Computed values

## aqueous [Zn(C2H4NO2)(OH)(H2O)3] complex, octahedral, singlet, ligand bound by 1 amine N and 1 carboxyl O; ligand, in any protonation state: glycinate
ωB97M-V/SMD//B3LYP-D4 with 12 explicit outer waters results
Σq_IAO(outer H2O): -0.14 e

## amorphous In-Ga-O with In:Ga = 2:1, H atom (neighbours In at 1.88 Å (which has 5 O), In at 1.93 Å (5 O); nearest O at 2.80 and 2.83 Å) at an O vacancy holding one H (charge 0; as H on metal; the missing O was bonded to 2 In and 1 Ga; nearest metals In at 1.9 Å, In at 2.0 Å, Ga at 2.7 Å, In at 3.4 Å and In at 3.6 Å)
HSE06 on r²SCAN geometries results
remark: not checked against measurements; a learned potential made the glass; it may ionize in a larger cell; this form is never the stable one in HSE06
isotropic ¹H HFCC: 19.5 MHz
¹H HFCC (smallest-magnitude principal component): 16.9 MHz
principal value of A(¹H) with the second-largest magnitude: 17.2 MHz
principal hyperfine parameter Aii of ¹H (largest in magnitude): 24.4 MHz

## tetragonal Nb4N3 in I4/mmm, Ru diffusion via vacancies, substitutional on the Nb site, paired with V_Nb
RPBE on r²SCAN geometries results
remark: not checked against measurements
Eb(solute–vacancy), with Eb > 0 for attraction: 0.10 eV

## amorphous silicon oxycarbide with 9% C and no H (modelled as Si42C10O64), one NH3 molecule, at one cell's bottleneck, in a ring of 9 Si and 9 O atoms, centred 2.38 Å from the nearest atom of the undisturbed glass, closest contact H to O 2.22 Å, at the transition state
r²SCAN+rVV10 results
remark: the glass is a bond-switching model; for the intact gas, which may also react with the glass
highest harmonic frequency from the guest-only partial Hessian: 3640 cm⁻¹
2nd highest harmonic frequency from the guest-only partial Hessian: 3620 cm⁻¹
3rd highest harmonic frequency of the guest (host atoms fixed): 3510 cm⁻¹
4th highest harmonic frequency of the guest (host atoms fixed): 1650 cm⁻¹
5th highest harmonic frequency of the guest (host atoms fixed): 1640 cm⁻¹
6th highest harmonic frequency of the guest (host atoms fixed): 1140 cm⁻¹

## the aqueous equilibrium [VF2(H2O)4]⁺ + F⁻ ⇌ [VF3(H2O)3] + H2O
r²SCAN-D4/SMD//B3LYP-D4 with no outer waters results
remark: the same calculation in ωB97M-V/SMD missed its lab check; the method's mean absolute error on like measurements is 8.8 log units
base-10 logarithm of the binding constant K at 25 °C: 20.2

## fluorinated rutile SnO2(110), with 4.7 terminal F and 4.7 bridging F per nm², after replacing 1.6 O per nm² by 2 F each, reaction O(surface) + 2 HF(g) → 2 F(surface) + H2O(g), 1.29 nm² cell
rev-vdW-DF2//r²SCAN+rVV10 results
remark: not checked against measurements; a rebuilt layer, which a real surface needn't reach; sensitive to the slab's thickness
mean differential reaction energy over the range from zero to this coverage: 0.02 eV
mean ΔE_rxn from 0.8 nm⁻² up to this coverage: -0.05 eV

## a-InGaZnO (In:Ga:Zn = 1:3:2), O atom (bonded to 1 In and 2 Ga; 3.02 Å from the defect) at interstitial H (charge -1; as H on metal; nearest metals Ga at 1.6 Å, Ga at 2.5 Å, Zn at 2.8 Å, Zn at 2.9 Å and Zn at 3.4 Å)
LAK on r²SCAN geometries results
remark: such values missed their lab check; a learned potential made the glass; usually not the lowest form at this charge; includes a lasting rearrangement of the glass
¹⁷O NMR quadrupolar coupling parameter C_Q: 5.54 MHz

## a 5-layer stack of MoS2 in AbA CaC AbA BaB AcA stacking, sites lettered from the bottom, anions in capitals
r²SCAN+rVV10 results
lattice parameter fixed to that of the isolated monolayer: 3.171 angstrom

## beta-Ga2O3 in C2/m, Cl on O's site next to N on O's site, charge 0, on the O site with 3 Ga at 1.84 to 1.94 Å and the O site with 4 Ga at 1.87 to 2.07 Å, atom: N with 4 Ga at 1.87 to 1.96 Å, part of the defect
r²SCAN results
ground-state q_Bader(N): -1.57 e

## cubic nickel monoaluminide (NiAl) in Pm-3m, interstitial C diffusion
PBEsol on rescaled r²SCAN geometries results
remark: not checked against measurements
Em (3D diffusion, without ZPE): 0.38 eV
3D diffusion barrier with r2SCAN zero-point correction: 0.35 eV

## tungsten at the (11-23)[1-100] symmetric tilt grain boundary in hcp ruthenium, substituted for Ru where the boundary is most open, one solute atom per 0.83 nm² of grain boundary
r²SCAN results
remark: this method missed its lab check
segregation energy from substitutional solution in bulk ruthenium (negative when the solute is bound): -0.30 eV

## AgAuZn2 in Fm-3m, r2SCAN structure
r²SCAN + SOC + Boltzmann transport with a constant mean free path results
remark: not checked against measurements
transverse orbital magnetoresistance ratio averaged over three axes for field times mean free path of 100 T nm: 0.44 %
transverse orbital magnetoresistance ratio averaged over three axes for field times mean free path of 1000 T nm: 18 %
three-axis-averaged longitudinal orbital magnetoresistance at Bλ = 100 T·nm: 0.22 %
three-axis-averaged longitudinal orbital magnetoresistance at Bλ = 1000 T·nm: 9.4 %